{"compound": "Ti4MnRu3", "space_group": "No. 123", "method": "r²SCAN", "ε″ (interband, 0.5 eV)": 54, "ε″ (interband, 0.75 eV)": 33, "ε″ (interband, 1 eV)": 29, "ε″ (interband, 1.25 eV)": 27, "ε″ (interband, 1.5 eV)": 26, "ε″ (interband, 2 eV)": 31}
{"compound": "Y6BiSb2Te3", "space_group": "No. 12", "method": "r2SCAN+rVV10", "ε″ (interband, 0.5 eV)": 7.1, "ε″ (interband, 0.75 eV)": 2.2, "ε″ (interband, 1 eV)": 1.1, "ε″ (interband, 1.25 eV)": 0.78, "ε″ (interband, 1.5 eV)": 2.3, "ε″ (interband, 2 eV)": 4.8}
{"compound": "V3Rh7", "space_group": "No. 12", "method": "r²SCAN", "ε″ (interband, 3 eV)": 25, "ε″ (interband, 5 eV)": 6.6}
{"compound": "Y5GeTe5", "space_group": "C2/m", "method": "r2SCAN+rVV10", "ε″ (interband, 0.5 eV)": 2.8, "ε″ (interband, 0.75 eV)": 1.5, "ε″ (interband, 1 eV)": 1.9, "ε″ (interband, 1.25 eV)": 1.6, "ε″ (interband, 1.5 eV)": 4.4, "ε″ (interband, 2 eV)": 5.3}
{"compound": "Hf2MoRu", "space_group": "No. 123", "method": "r²SCAN", "ε″ (interband, 0.5 eV)": 80, "ε″ (interband, 0.75 eV)": 38, "ε″ (interband, 1 eV)": 13, "ε″ (interband, 1.25 eV)": 13, "ε″ (interband, 1.5 eV)": 14, "ε″ (interband, 2 eV)": 19}
{"compound": "Pa2GeAs3", "space_group": "No. 115", "method": "r²SCAN", "ε″ (interband, 0.5 eV)": 27, "ε″ (interband, 0.75 eV)": 17, "ε″ (interband, 1 eV)": 16, "ε″ (interband, 1.25 eV)": 17, "ε″ (interband, 1.5 eV)": 18, "ε″ (interband, 2 eV)": 25}
{"compound": "CaYPd2", "space_group": "No. 123", "method": "r²SCAN", "ε″ (interband, 0.5 eV)": 24, "ε″ (interband, 0.75 eV)": 15, "ε″ (interband, 1 eV)": 25, "ε″ (interband, 1.25 eV)": 26, "ε″ (interband, 1.5 eV)": 19, "ε″ (interband, 2 eV)": 7.0}
{"compound": "Lu2Ru3Si5", "space_group": "No. 128", "method": "r²SCAN", "ε″ (interband, 3 eV)": 15, "ε″ (interband, 5 eV)": 11}
{"compound": "Sc2Ni6Al", "space_group": "No. 164", "method": "r²SCAN", "ε″ (interband, 3 eV)": 11, "ε″ (interband, 5 eV)": 6.4}
{"compound": "Ca3Mg3In8", "space_group": "Immm", "method": "r²SCAN", "ε″ (interband, 0.5 eV)": 58, "ε″ (interband, 0.75 eV)": 37, "ε″ (interband, 1 eV)": 35, "ε″ (interband, 1.25 eV)": 40, "ε″ (interband, 1.5 eV)": 32, "ε″ (interband, 2 eV)": 32}
{"compound": "Ba2MgPt4Sn3", "space_group": "No. 115", "method": "r²SCAN", "ε″ (interband, 3 eV)": 8.1, "ε″ (interband, 5 eV)": 6.2}
{"compound": "V2IrSi", "space_group": "No. 71", "method": "r²SCAN", "ε″ (interband, 3 eV)": 21, "ε″ (interband, 5 eV)": 14}